1. Sc2Ge2Te5 (P-3m1): r2SCAN+rVV10 (remark: doubtful) electron effective mass 0.47 electron masses
2. Pb4SSe3 (P4/mmm): GFN1-xTB (tight binding) volume 25.1 Å³ per atom